Computed values

1. ordered W0.75Mo0.25 (C2/m), point defect Nb_Mo, 1/8 substitution: PBEsol density of states within about 0.4 eV of the Fermi level 0.506 states/eV per atom
2. PtNiCu3 intermetallic (Imm2): r2SCAN+rVV10 density of states within about 0.2 eV of the Fermi level 0.622 states/eV per atom
3. Zn2SiO4 (I-42d), point defect Se_Si, 1/6 substitution: r2SCAN substitution energy 9.3 eV
4. Y3ScAg2 (P4/mmm), (101) surface, 17.0 Å film: r2SCAN+D3(BJ)-ATM work function 3.4 eV
5. FeCoSn4 intermetallic (I422), point defect v_Sn^{×}, supercell size: 24 atoms: HSE06 density of states within about 0.4 eV of the Fermi level 0.329 states/eV per atom, spin polarisation near the Fermi level -1.14 %, largest spin moment on one atom 2.979 μB
6. strontium tin oxide Sr2SnO4 (Cmce), point defect Ir_Sn, 1/4 substitution: r2SCAN net spin moment of the cell 1 μB, largest spin moment on one atom 0.549 μB
7. FrVTe2 (C2/c): PBEsol+SOC net moment 0.5 μB per atom
8. RhPtSi (F-43m), Au substituting for Pt, 1 in 8: HSE06 substitution energy 1.3 eV
9. Pt2Ni5Al7 intermetallic (P2/m): BEEF-vdW volume 13 Å³ per atom
10. HfAuAl intermetallic (F-43m), point defect Hf_Al^{×}, 48 atoms per supercell, pure elements as reference: AM05 (remark: doubtful: it includes the strain energy of another functional's geometry) defect formation energy 2.8 eV
11. CuAg5As2S8 (C2): r2SCAN computed band gap 0.6 eV
12. Y3Sn7 intermetallic (Cmmm): r2SCAN+rVV10 density of states within about 0.2 eV of the Fermi level 0.363 states/eV per atom
13. RbLi2AcBi2 intermetallic (P-3m1): MACE-MPA-0 (machine-learned potential) volume 34 Å³ per atom
14. FeCo4Pd5 intermetallic (Pmmm): EAM (force field) shear modulus (Hill average) 61.72 GPa, Young's modulus (Hill average) 167.0 GPa, highest zone-centre vibration of the computed cell 256.5 cm⁻¹, Poisson's ratio (Hill average) 0.353, longitudinal speed of sound in a polycrystal 5.123 km/s, transverse speed of sound in a polycrystal 2.441 km/s
15. calcium lanthanum niobium oxide Ca2LaNbO6 (R3): r2SCAN lattice constant a 5.771 Å, lattice constant c 14.96 Å
16. ordered Zr2CTe0.5Se0.5 (P-6m2), point defect Hf_Zr (site 1 of 2), 1/16 substitution: r2SCAN+SOC density of states within about 0.4 eV of the Fermi level 0.237 states/eV per atom
17. MnIr2Co (I-4m2), (100) surface, 3.6 Å film: r2SCAN work function 4.6 eV
18. ordered FrNa0.75Li0.25Te (I-42m): HSE06 energy of mixing from FrNaTe and FrLiTe in the P4/nmm structure 7.900 meV/atom
19. thallium fluoride TlF (Pbcm), ultrathin sheet, layer number N = 1: LDA ionization potential 6.1 eV
20. Bi2InS4Cl (010) surface (C2/m), 9.7-Å-thick slab: r2SCAN mean distance to the nearest neighbour 2.603 Å, distance between the film's outermost nuclei 8.706 Å, shortest distance between two atoms 2.387 Å
21. WMo2Ru5 intermetallic (Fmm2): HSE06 volume 14 Å³ per atom
22. Ba4SiGe7 (R3): PBEsol energy of formation -0.5 eV per atom
23. magnesium iron phosphide Mg2Fe3P (R-3m), point defect v_P^{×}, supercell size: 24 atoms: HSEsol (remark: not the ground state; doubtful: the run may have ended in a false, metastable or unconverged electronic or spin state) density of states within about 0.4 eV of the Fermi level 0.416 states/eV per atom, spin polarisation near the Fermi level -33.36 %
24. Y5TeSe5 (P-1): r2SCAN+SOC density of states within about 0.4 eV of the Fermi level 0.344 states/eV per atom
25. TiCuAl intermetallic (P-6m2), point defect Al_Cu^{×}, supercell size: 36 atoms: HSE06 density of states within about 0.4 eV of the Fermi level 0.479 states/eV per atom
26. rutile MgF2 (P42/mnm), (110) surface, 13.1 Å film: LDA surface energy 0.9 J/m²
27. Ba3FeSn2O9 (P-3m1), Ca substituting for Ba (site 2 of 2), 1 in 9: HISS net spin moment of the cell 12 μB, largest spin moment on one atom 3.881 μB
28. titanium vanadium indium carbide TiVInC (P63mc), (11-20) surface, 6.1-Å-thick slab: PBEsol density of states within about 0.2 eV of the Fermi level 0.670 states/eV per atom
29. Al5As4Bi (I-4): r2SCAN volume 24 Å³ per atom
30. Sn2GeZnO4 (Pm): rVV10 mean electron mass 0.42 electron masses
31. AsS2 (P21): HSE06 computed widest gap near the Fermi level 2.117 eV, computed gap between filled and empty levels 2.117 eV
32. Sr4AgAu3Bi4 (P-43m): PBEsol volume 29 Å³ per atom